Computed values

At the CCSD(T)//ωB97X-D3(BJ) level, the gas-phase dissociative electron attachment e⁻ + AlCpH2 → AlCpH + H⁻ (remark: not checked against measurements) shows a thermochemical threshold energy at 0 K of 2.64 eV.

According to ωB97M-V//ωB97X-D3(BJ), the unimolecular decomposition of GeHF₂Cl(g) to GeHF₂(g) and Cl(g) (remark: not checked against measurements) has a bond dissociation energy at 0 K of 4.09 eV.

According to ωB97M-V/SMD//B3LYP-D4, the aqueous cleavage of the Si-O bond of Si(CH3)3-OSi(OH)3 (a cluster model of a silylated oxide or low-k film) by water (helped by NH4⁺) (3 further explicit waters, etchant at 1 mol/L, direct path with no adduct) (remark: this method missed its lab check) has an electronic energy of the reactant complex relative to the separated reactants of -55.7 kJ/mol, an electronic energy of the transition state relative to the separated reactants (Si-O forms, Si-O breaks and 2 H transfers) of 72.7 kJ/mol and an electronic energy of the product complex relative to the separated reactants of -32.8 kJ/mol.

At the GGA-PBEsol level, polar orthorhombic (space group No. 29) HfO₂ with Sn on 3.12% of cation sites and uncompensated V_O on 3.12% of the O sublattice (stress-free, one quasi-random Hf31SnO62 cell, uniform polarization reversal with the polar and spacer layers swapping roles) (remark: not checked against measurements) shows an energy of the reversed state relative to the start, with the dopants left in place of 22.8 meV per formula unit and a spontaneous polarization (half the charge switched along c) of 50.4 μC/cm².

According to HISS, an aluminum dopant on a silicon site in Si₂N₂O [Cmc2₁] (net spin 2 μB at charge +1 and 1 μB at charge 0) (remark: such values missed their lab check) has an effective phonon energy (charge +1, along the +1/0 configuration coordinate) of 65 meV, a relaxation energy (charge 0, from the geometry of charge +1) of 1.22 eV, a Huang Rhys factor (charge 0, from the geometry of charge +1) of 15, an effective phonon energy (charge 0, along the +1/0 configuration coordinate) of 74 meV and an emission width at 0 K (electron capture at charge +1) of 0.74 eV.

According to ωB97X-D3(BJ), the gas-phase reaction MoO2Br2 + SiH(NH2)3 → MoH(O)2Br + SiBr(NH2)3 (second reactant: a molecular model of a hydride on nitride; surface modeled: silicon nitride) has a reaction entropy at 298 K and 1 bar of 10.1 J/(mol K) and a zero-point contribution to the reaction enthalpy of -2.6 kJ/mol.

At the ωB97M-V/SMD//B3LYP-D4 with 12 explicit outer waters and a learned potential's vibrations level, the aqueous conversion of [La(OH)(H2O)7]²⁺ (dodecahedral, singlet) to [La(OH)(H2O)7]²⁺ (square antiprismatic, singlet) (remark: not checked against measurements; unsure by about 10 kJ/mol) shows a standard Gibbs energy change at 25 °C of 22.0 kJ/mol.

According to r2SCAN+rVV10, tricarbonyl(trimethylenemethane)ruthenium adsorbed on a full inhibitor layer of (dimethylamino)trimethylsilane (bound by SiMe3(NMe2) + H* → SiC3H9* + C2H7N; 3.0 per nm²), less one molecule per cell, on hydroxylated (-111) surface of monoclinic ZrO₂, with 4.5 bridging OH groups per nm² (1.33 nm² cell) has a shortest distance from the molecule's O to the surface's Zr of 2.68 Å, a height of the precursor's Ru above the undisturbed layer's top heavy atom of 0.7 Å and a net Bader charge of the adsorbed molecule of -0.02 e.

According to r2SCAN+rVV10, tetrakis(ethylmethylamido)hafnium adsorbed on a full inhibitor layer of ethanol (bound by EtOH → C2H5O* + ½ H2; 6.7 per nm²) on bare W(110) slab (1.48 nm² cell) (remark: not checked against measurements) has a molecular adsorption energy (negative if bound) of -0.81 eV.

According to PBEsol + Boltzmann transport with a constant mean free path, MgNi3B2 [P6422] (r2SCAN structure) (remark: not checked against measurements) has a transverse orbital magnetoresistance Δρ/ρ (averaged over three axes, with field times mean free path at 100 T nm) of 2.8 %, a transverse orbital magnetoresistance Δρ/ρ (averaged over three axes, with field times mean free path at 1000 T nm) of 78 %, a longitudinal orbital magnetoresistance Δρ/ρ (averaged over three axes, with field times mean free path at 100 T nm) of 1.1 % and a longitudinal orbital magnetoresistance Δρ/ρ (averaged over three axes, with field times mean free path at 1000 T nm) of 22 %.

At the rev-vdW-DF2//r2SCAN+rVV10 level, the reaction PH3(g) → PH2* + H* (dissociative adsorption) at two neighbouring top atoms (bare Si and bare Si) on otherwise H-covered Si(111) (1.15 nm² cell) (remark: not checked against measurements) shows an adsorption energy before reaction (negative if bound) of -1.14 eV and a reaction energy (from the separated reactants to the product) of -2.62 eV.

According to ωB97M-V/SMD//B3LYP-D4, the aqueous cleavage of the Si-N bond of Si(NH2)2(OH)-NHSiH3 (a cluster model of silicon nitride) by water (helped by acetic acid) (3 further explicit waters, etchant at 1 mol/L, associative path) (remark: this method missed its lab check; probably overstates the barrier, as another protonated group would leave first; ωB97M-V's Si-N barriers are far below those from measured etch rates) has a Gibbs energy barrier at 25 °C (largest rise from the reactants or any minimum reached first) of 42.7 kJ/mol and a log10 of the Eyring rate per bond in s⁻¹ (25 °C, 1 mol/L of etchant) of 5.3.

At the transition-state theory on rev-vdW-DF2//r2SCAN+rVV10 level, the reaction C6H6N* + H2O → aniline + OH* at a full inhibitor layer of aniline (bound by aniline + OH* → C6H6N* + H2O; 4.5 per nm²) on a-Al₂O₃ slab with 7.2 surface OH per nm² (1.11 nm² cell, gas at 10 Pa) (remark: r2SCAN+rVV10 missed its lab check on layers' densities and losses; a higher saddle may lie on the way; one patch of a glass that a learned potential made; the loss may only thin the layer; the slab has a lower form) shows a log10 of the net rate per site in s⁻¹, ignoring competing reactions (150 °C) of -3.4, a log10 of the net rate per site in s⁻¹, ignoring competing reactions (250 °C) of -2.7, a log10 of the net rate per site in s⁻¹, ignoring competing reactions (350 °C) of -2.1 and a log10 of the net rate per site in s⁻¹, ignoring competing reactions (450 °C) of -1.7.

At the transition-state theory on optB88-vdW//r2SCAN+rVV10 level, tetrakis(dimethylamido)hafnium adsorbed on clean amorphous HfO₂ (1.19 nm² cell) (remark: not checked against measurements; one patch of a glass that a learned potential made; the adsorbed molecule has a nearly broken bond) shows a Arrhenius activation energy of molecular desorption (250 °C) of 3.53 eV, a log10 of the rate constant of molecular desorption in s⁻¹ (150 °C) of -18.7, a log10 of the rate constant of molecular desorption in s⁻¹ (250 °C) of -10.7, a log10 of the rate constant of molecular desorption in s⁻¹ (350 °C) of -5.2 and a log10 of the rate constant of molecular desorption in s⁻¹ (450 °C) of -1.3.

According to r²SCAN, a Zn atom (bonded to 4 O; 3.48 Å from the defect) at an O vacancy holding one H (charge +1; as H on metal; the missing O was bonded to 1 In, 1 Ga and 2 Zn; nearest metals Ga at 1.8 Å, Zn at 2.0 Å, In at 2.1 Å, Zn at 2.7 Å and Zn at 3.0 Å) in amorphous In-Ga-Zn oxide (In:Ga:Zn = 5:1:6) (remark: such values missed their lab check; a learned potential made the glass) has a quadrupole coupling C_Q of ⁶⁷Zn of 21.2 MHz and a field-gradient asymmetry η of 0.85.

At the transition-state theory with Eckart tunneling on CCSD(T)//ωB97X-D3(BJ) level, the reaction of BBr₃ with HCl to form BBr₂Cl and HBr in the gas phase (remark: the same calculation in ωB97M-V missed its lab check on rates; its basis overbinds saddles with such heavy atoms, so the barrier is probably too low) shows a log10 of the rate constant in cm³ molecule⁻¹ s⁻¹ (100 °C, high-pressure limit) of -25.6, a log10 of the rate constant in cm³ molecule⁻¹ s⁻¹ (200 °C, high-pressure limit) of -22.9, a log10 of the rate constant in cm³ molecule⁻¹ s⁻¹ (300 °C, high-pressure limit) of -21.1 and a log10 of the rate constant in cm³ molecule⁻¹ s⁻¹ (400 °C, high-pressure limit) of -19.8.